First-principles data

r2SCAN+rVV10 run on polar orthorhombic (Pca21) HfO2 with Er on 6.25% of the cation sites and compensating vacancies on 1.56% of the O sites, clamped to the polar phase's (001) plane at +2% biaxial strain, in its own lowest orientation, one quasi-random Hf30Er2O63 cell finished: Q_Bader(Er), mean = 2.21 e, Q_Bader(Hf), mean = 2.73 e, Q_Bader(O), mean = -1.37 e